Calculated properties

α-Bi$_{2}$O$_{5}$Se, conduction electrons | HSE06 + spin-orbit coupling | Seebeck coefficient (1e+18 cm⁻³ doping, 900 K): -679 μV/K | Seebeck coefficient (1e+19 cm⁻³ doping, 900 K): -480 μV/K | Seebeck coefficient (1e+20 cm⁻³ doping, 900 K): -284 μV/K | Seebeck coefficient (1e+21 cm⁻³ doping, 900 K): -97 μV/K
MoMgCa$_{2}$N$_{4}$ (Pmn2$_{1}$), conduction electrons | r²SCAN + spin-orbit coupling | Seebeck coefficient (1e+18 cm⁻³ doping, 900 K): -762 μV/K | Seebeck coefficient (1e+19 cm⁻³ doping, 900 K): -563 μV/K | Seebeck coefficient (1e+20 cm⁻³ doping, 900 K): -365 μV/K | Seebeck coefficient (1e+21 cm⁻³ doping, 900 K): -173 μV/K
AlYCaO$_{4}$ (I4mm), conduction electrons | r²SCAN + spin-orbit coupling | Seebeck coefficient (1e+18 cm⁻³ doping, 900 K): -572 μV/K | Seebeck coefficient (1e+19 cm⁻³ doping, 900 K): -374 μV/K | Seebeck coefficient (1e+20 cm⁻³ doping, 900 K): -187 μV/K
ordered Cd$_{0.25}$Zn$_{0.75}$Te (P-43m), conduction electrons | r²SCAN + spin-orbit coupling | Seebeck coefficient (1e+18 cm⁻³ doping, 900 K): -372 μV/K | Seebeck coefficient (1e+19 cm⁻³ doping, 900 K): -192 μV/K | Seebeck coefficient (1e+20 cm⁻³ doping, 900 K): -110 μV/K
InGeS3 (P-31m), holes | r²SCAN + spin-orbit coupling | Seebeck coefficient (1e+18 cm⁻³ doping, 900 K): 739 μV/K | Seebeck coefficient (1e+19 cm⁻³ doping, 900 K): 542 μV/K | Seebeck coefficient (1e+20 cm⁻³ doping, 900 K): 343 μV/K | Seebeck coefficient (1e+21 cm⁻³ doping, 900 K): 146 μV/K
In$_{2}$Ba$_{3}$O$_{5}$Cl$_{2}$ (I4/mmm), conduction electrons | HSE06 + spin-orbit coupling | Seebeck coefficient (1e+18 cm⁻³ doping, 900 K): -508 μV/K | Seebeck coefficient (1e+19 cm⁻³ doping, 900 K): -312 μV/K | Seebeck coefficient (1e+20 cm⁻³ doping, 900 K): -133 μV/K
C$_{2}$H$_{6}$BiN$_{9}$OS (P-1), holes in the valence band | HSE06 + spin-orbit coupling | Seebeck coefficient (1e+18 cm⁻³ doping, 900 K): 737 μV/K | Seebeck coefficient (1e+19 cm⁻³ doping, 900 K): 539 μV/K | Seebeck coefficient (1e+20 cm⁻³ doping, 900 K): 340 μV/K | Seebeck coefficient (1e+21 cm⁻³ doping, 900 K): 139 μV/K
chalcopyrite SnCdAs$_{2}$, conduction electrons | r²SCAN + spin-orbit coupling (remark: The undoped crystal's own electrons and holes change the coefficient by 10 μV/K or more up to 10¹⁸ per cm³ at 600 K and up to 10¹⁹ at 900 K, and the second set's often at heavier doping and lower temperature too. Those values hang on the gap, and on giving electrons and holes the same relaxation time. r2SCAN usually makes a gap too narrow. HSE06 gives these bands a gap of 0.25 eV) | Seebeck coefficient (1e+18 cm⁻³ doping, 900 K): -63 μV/K | Seebeck coefficient (1e+19 cm⁻³ doping, 900 K): -89 μV/K